Simulation summary

We ran r2SCAN+D3(BJ) on a sheet of 1T-SnSe2 in P-3m1 (4 layers) and found that its cleavage energy is 0.31 J/m2. When the (110) surface of orthorhombic tridymite (SiO2) in C2221 (4.4 Å film) is calculated with HSE06@PBE, the electron affinity is 2.36 eV. In experiments on SiO2 (amorphous), the electron affinity is 0.9 eV (300 K, approximate). When Ga1 In1 N2 in P-4m2 is calculated with DFT (PBEsol), the highest zone-centre vibration of the computed cell is 611.2 cm⁻¹ and the energy of mixing from InN and GaN in the F-43m structure is 46.85 meV/atom. When the (001) surface of reidite (ZrSiO4) in I41/a (10.6 Å film) is calculated with HSE06 hybrid DFT, the ionization energy is 8.54 eV. When a (11-20) slab of Cd1 S2 Zn1 in R3m (6.0 Å film) is calculated with MACE-MPA-0 (machine-learned potential), the surface energy is 0.37 J/m2. When a (001) slab of Mo1 Si1 in P2_13 (7.3 Å film) is calculated with optB86b-vdW (remark: doubtful: it includes the strain energy of another functional's geometry), the surface energy is 2.52 J/m2. When a (001) slab of Te in Pm-3m (12.8 Å film) is calculated with DFT-LDA, the work function is 5.01 eV. Experiment gives Te (P3121) a work function of 4.73 eV (approximate, photoelectric threshold). When a (0001) film of Mo3 Sn1 (about 9 Å thick, with Si for the outermost Sn) is calculated with DFT (PBEsol), the mean distance to the nearest neighbour is 2.638 Å, the height between the outermost atoms is 6.829 Å and the distance from a replaced site to the nearest atom of the rest of the film is 2.766 Å. When B1 Ga1 P2 in P3m1 is calculated with PET-OMat-S (machine-learned potential), the bulk modulus is 102 GPa. When the (111) surface of Pd3In in Pm-3m (9.1 Å film) is calculated with DFT-LDA, the work function is 5.11 eV. When W substituting for Mo in NbMoSe4 in P-6m2 (1 in 4) is calculated with SevenNet-l3i5 (machine-learned potential) (remark: doubtful: it includes the strain energy of another functional's geometry), the substitution energy is 0.36 eV. We ran r2SCAN meta-GGA on a (001) slab of pyrite-type PtBi2 in Pa-3 (13.4 Å film) and found that its work function is 3.94 eV. When S1 Se2 Ta2 Te1 in P3m1 is calculated with PET-OMat-S (machine-learned potential) (remark: doubtful: it includes the strain energy of another functional's geometry), the energy of formation is -0.70 eV/atom. When a sheet of S1 Se1 W1 is calculated with HSE06 hybrid DFT, the calculated widest gap near the Fermi level is 2.265 eV and the calculated gap between filled and empty levels is 2.265 eV. We ran rev-vdW-DF2 on an As substitutional on S (next to 3 Zr) in Hf1 S4 Zr1 in P-3m1 (1 in 16) and found that its lattice constant a is 3.630 Å, its lattice constant c is 11.58 Å, its mean distance from the doped site to its 3 nearest neighbours is 2.707 Å and its change in volume per atom is -0.605 %. We ran RPBE on Al4 As1 P3 in P-43m and found that its volume is 21.9 Å³/atom.